RPBE + dilute-defect thermodynamics with r2SCAN vibrations gives Al_Pd antisite paired with an Pd interstitial in AlPd (space group P213) (lowest such form found) (remark: not checked against measurements) a log10 of the equilibrium defect site fraction (per lattice site) at 400 °C, on-stoichiometry of -21.9, a lg cd at thermal equilibrium, 400 °C, +0.2 at.% Al off stoichiometry, cd per lattice site of -18.3 and a lg cd at thermal equilibrium, 400 °C, +0.2 at.% Pd off stoichiometry, cd per lattice site of -25.5.
r2SCAN + dilute-defect thermodynamics with r2SCAN vibrations predicts that Al vacancy in Al3Zr (space group Pm-3m) (remark: this method missed its lab check on diffusion in compounds) has a log10 of the equilibrium defect site fraction (per lattice site) at 400 °C, on-stoichiometry of -5.2, a lg cd at thermal equilibrium, 400 °C, +0.2 at.% Al off stoichiometry, cd per lattice site of -6.2 and a lg cd at thermal equilibrium, 400 °C, +0.2 at.% Zr off stoichiometry, cd per lattice site of -4.1.
PBEsol + dilute-defect thermodynamics with r2SCAN vibrations gives a native Si interstitial in ScSi (space group Cmcm) (in an open site, not as a dumbbell, lowest such form found) (remark: not checked against measurements) a log10 of the equilibrium defect site fraction (per lattice site) at 400 °C, on-stoichiometry of -20.5, a lg cd at thermal equilibrium, 400 °C, +0.2 at.% Sc off stoichiometry, cd per lattice site of -33.9 and a lg cd at thermal equilibrium, 400 °C, +0.2 at.% Si off stoichiometry, cd per lattice site of -13.0.
r2SCAN + dilute-defect thermodynamics with r2SCAN vibrations predicts that a Zr-on-Si antisite in Zr2Si (space group I4/mcm) (remark: not checked against measurements; uses lower magnetic states in which it wasn't relaxed) has a log10 of the equilibrium defect site fraction (per lattice site) at 400 °C, on-stoichiometry of -23.5, a lg cd at thermal equilibrium, 400 °C, +0.2 at.% Si off stoichiometry, cd per lattice site of -38.9 and a lg cd at thermal equilibrium, 400 °C, +0.2 at.% Zr off stoichiometry, cd per lattice site of -2.7.
PBEsol + dilute-defect thermodynamics with r2SCAN vibrations gives Si_Ni antisite paired with an Ni interstitial in NiSi2 (space group Fm-3m) (lowest such form found) (remark: not checked against measurements; which defect holds an off-stoichiometry is unsure) a log10 of the equilibrium defect site fraction (per lattice site) at 400 °C, on-stoichiometry of -20.5, a lg cd at thermal equilibrium, 400 °C, +0.2 at.% Ni off stoichiometry, cd per lattice site of -21.5 and a lg cd at thermal equilibrium, 400 °C, +0.2 at.% Si off stoichiometry, cd per lattice site of -18.9.
RPBE + dilute-defect thermodynamics with r2SCAN vibrations predicts that a native Al interstitial in YAl3 (space group P63/mmc) (in an open site, not as a dumbbell, lowest such form found) (remark: not checked against measurements) has a log10 of the equilibrium defect site fraction (per lattice site) at 400 °C, on-stoichiometry of -20.1, a lg cd at thermal equilibrium, 400 °C, +0.2 at.% Al off stoichiometry, cd per lattice site of -18.2 and a lg cd at thermal equilibrium, 400 °C, +0.2 at.% Y off stoichiometry, cd per lattice site of -23.6.
r2SCAN + dilute-defect thermodynamics with r2SCAN vibrations predicts that a vacant Li site in LiAl3 (space group Pm-3m) (remark: this method missed its lab check on diffusion in compounds) has a log10 of the equilibrium defect site fraction (per lattice site) at 400 °C, on-stoichiometry of -5.1, a lg cd at thermal equilibrium, 400 °C, +0.2 at.% Al off stoichiometry, cd per lattice site of -5.0 and a lg cd at thermal equilibrium, 400 °C, +0.2 at.% Li off stoichiometry, cd per lattice site of -5.1.
r2SCAN + dilute-defect thermodynamics with r2SCAN vibrations predicts that an Al-on-Os antisite in Al3Os2 (space group I4/mmm) (remark: not checked against measurements; uses lower magnetic states in which it wasn't relaxed) has a log10 of the equilibrium defect site fraction (per lattice site) at 400 °C, on-stoichiometry of -10.9, a lg cd at thermal equilibrium, 400 °C, +0.2 at.% Al off stoichiometry, cd per lattice site of -2.7 and a lg cd at thermal equilibrium, 400 °C, +0.2 at.% Os off stoichiometry, cd per lattice site of -19.0.
RPBE + dilute-defect thermodynamics with r2SCAN vibrations predicts that a native Mo interstitial in Mo5Si3 (space group I4/mcm) (in an open site, not as a dumbbell, lowest such form found) (remark: not checked against measurements) has a log10 of the equilibrium defect site fraction (per lattice site) at 400 °C, on-stoichiometry of -39.2, a lg cd at thermal equilibrium, 400 °C, +0.2 at.% Mo off stoichiometry, cd per lattice site of -37.2 and a lg cd at thermal equilibrium, 400 °C, +0.2 at.% Si off stoichiometry, cd per lattice site of -41.6.
RPBE + dilute-defect thermodynamics with r2SCAN vibrations predicts that a native Si interstitial in OsSi (space group Pm-3m) (in an open site, not as a dumbbell, lowest such form found) (remark: not checked against measurements; uses lower magnetic states in which it wasn't relaxed) has a log10 of the equilibrium defect site fraction (per lattice site) at 400 °C, on-stoichiometry of -43.7, a lg cd at thermal equilibrium, 400 °C, +0.2 at.% Os off stoichiometry, cd per lattice site of -48.4 and a lg cd at thermal equilibrium, 400 °C, +0.2 at.% Si off stoichiometry, cd per lattice site of -39.1.
RPBE + dilute-defect thermodynamics with r2SCAN vibrations gives a vacant Al site in LuAl3 (space group Pm-3m) (remark: the same calculation in r2SCAN missed its lab check on diffusion in compounds) a log10 of the equilibrium defect site fraction (per lattice site) at 400 °C, on-stoichiometry of -8.2, a lg cd at thermal equilibrium, 400 °C, +0.2 at.% Al off stoichiometry, cd per lattice site of -9.9 and a lg cd at thermal equilibrium, 400 °C, +0.2 at.% Lu off stoichiometry, cd per lattice site of -5.8.
r2SCAN + dilute-defect thermodynamics with r2SCAN vibrations gives a vacant Cu site in AlCu3 (space group Pmmn) (site of multiplicity 2 and symmetry mm2, with the a axis shorter than b) (remark: this method missed its lab check on diffusion in compounds) a log10 of the equilibrium defect site fraction (per lattice site) at 400 °C, on-stoichiometry of -7.8, a lg cd at thermal equilibrium, 400 °C, +0.2 at.% Al off stoichiometry, cd per lattice site of -7.7 and a lg cd at thermal equilibrium, 400 °C, +0.2 at.% Cu off stoichiometry, cd per lattice site of -7.9.